Computed values

DFT-r2SCAN predicts that BaC6F (space group P63/mmc) has a density of 4.11 g/cm3, an energy relative to competing phases of 11 meV per atom, an atomisation energy per atom of 6.91 eV atom⁻¹ and a N(EF) of 0.18 per eV per atom.
r2SCAN+rVV10 gives PtCs2Te8Se8 (space group P-4b2) a density of 5.44 g/cm3, an energy relative to competing phases of 78 meV per atom and an atomisation energy per atom of 2.89 eV atom⁻¹.
DFT-r2SCAN gives GaLu3Se2 (space group I4/mmm) a density of 8.98 g/cm3, an energy relative to competing phases of 45 meV per atom, an atomisation energy per atom of 4.92 eV atom⁻¹ and a N(EF) of 0.34 per eV per atom.
DFT-r2SCAN gives Fe2Er3C3 (space group Pnma) a density of 8.98 g/cm3, an energy relative to competing phases of 93 meV per atom and a N(EF) of 0.29 per eV per atom.
DFT-r2SCAN gives In2AsTe (space group R-3m) a density of 6.86 g/cm3, an energy relative to competing phases of 122 meV per atom, an atomisation energy per atom of 2.80 eV atom⁻¹ and a N(EF) of 0.20 per eV per atom.
DFT-r2SCAN predicts that PdRhMgSb (space group P4/nmm) has a density of 8.97 g/cm3, an atomisation energy per atom of 3.99 eV atom⁻¹ and a N(EF) of 0.36 per eV per atom.
DFT-r2SCAN gives Nb3NiBiPb3O13 (space group Cc) a density of 7.70 g/cm3 and an energy relative to competing phases of 21 meV per atom.
r2SCAN+rVV10 gives In2CuLiTe4 (space group I-42m) a density of 5.42 g/cm3, an energy relative to competing phases of 8 meV per atom and an atomisation energy per atom of 3.16 eV atom⁻¹.
r2SCAN+rVV10 gives SnIn3MgP5 (space group C2221) a density of 4.23 g/cm3, an energy relative to competing phases of 2 meV per atom and an atomisation energy per atom of 3.47 eV atom⁻¹.
DFT-r2SCAN predicts that ZnSiF6 (space group R-3) has a density of 3.90 g/cm3, an energy relative to competing phases of -31 meV per atom and an atomisation energy per atom of 4.54 eV atom⁻¹.
DFT-PBEsol predicts that TiHfSc2N4 (space group R-3m) has a density of 7.23 g/cm3, an energy relative to competing phases of 25 meV per atom and a N(EF) of 0.27 per eV per atom.
r2SCAN+rVV10 predicts that half-Heusler PtLuSb has a density of 11.74 g/cm3, an energy relative to competing phases of 627 meV per atom and an atomisation energy per atom of 5.18 eV atom⁻¹.